Calculations on S3SnZr in Pnma with r²SCAN+rVV10 yield a highest lattice vibrational frequency of 339 1/cm, a highest LO phonon frequency at Γ of 339 1/cm, an arithmetic mean of the phonon frequencies of 192 1/cm, a Debye temperature from the first moment of the phonon density of states of 368 K, a largest gap in the vibrational density of states (VDOS) of 0 1/cm and a zero-point energy correction of 35.7 meV/atom.
Calculations on szmikite (MnSO4·H2O) with r²SCAN+U yield a highest lattice vibrational frequency of 3451 1/cm, a highest LO phonon frequency at Γ of 3450 1/cm, an arithmetic mean of the phonon frequencies of 742 1/cm, a Debye temperature from the first moment of the phonon density of states of 1423 K, a largest gap in the vibrational density of states (VDOS) of 1739 1/cm and a zero-point energy correction of 138.0 meV/atom.
Calculations on half-Heusler LiPZn with DFT-r2SCAN yield a highest lattice vibrational frequency of 427 1/cm, a highest LO phonon frequency at Γ of 427 1/cm, an arithmetic mean of the phonon frequencies of 256 1/cm, a Debye temperature from the first moment of the phonon density of states of 492 K, a largest gap in the vibrational density of states (VDOS) of 61 1/cm and a zero-point energy correction of 47.7 meV/atom.
Calculations on IrBr3 in C2/m with r²SCAN+rVV10 yield a highest lattice vibrational frequency of 230 1/cm, a highest LO phonon frequency at Γ of 230 1/cm, an arithmetic mean of the phonon frequencies of 148 1/cm, a Debye temperature from the first moment of the phonon density of states of 285 K, a largest gap in the vibrational density of states (VDOS) of 36 1/cm and a zero-point energy correction of 27.6 meV/atom.
With DFT-r2SCAN, we obtain for As4Hf3NiPd3 in Pm (remark: may be too low, without LO-TO splitting) a highest lattice vibrational frequency of 266 1/cm.
With DFT-r2SCAN, we obtain for B2 WMo in Pm-3m a highest lattice vibrational frequency of 273 1/cm, an arithmetic mean of the phonon frequencies of 183 1/cm, a Debye temperature from the first moment of the phonon density of states of 351 K, a largest gap in the vibrational density of states (VDOS) of 0 1/cm, a zero-point energy correction of 34.0 meV/atom and a cV(298 K) of 0.166 kJ/(kg K).
With DFT-r2SCAN, we obtain for BaPtV2O8 in P-3 a highest lattice vibrational frequency of 960 1/cm, a highest LO phonon frequency at Γ of 960 1/cm, an arithmetic mean of the phonon frequencies of 393 1/cm, a Debye temperature from the first moment of the phonon density of states of 754 K, a largest gap in the vibrational density of states (VDOS) of 230 1/cm and a zero-point energy correction of 73.1 meV/atom.
Calculations on KNaGdNbO5 in P4/nmm with DFT-r2SCAN yield a highest lattice vibrational frequency of 843 1/cm, a highest LO phonon frequency at Γ of 839 1/cm, an arithmetic mean of the phonon frequencies of 310 1/cm, a Debye temperature from the first moment of the phonon density of states of 594 K, a largest gap in the vibrational density of states (VDOS) of 37 1/cm and a zero-point energy correction of 57.6 meV/atom.